Simulation summary

hexagonal MgMn₆Sn₃Ge₃ (magnesium manganese tin germanide) [P6̄m2] | r²SCAN (remark: doubtful) | MgMn₆Sn₆–MgMn₆Ge₆ mixing energy (P6/mmm endmembers as reference): 60.88 meV atom⁻¹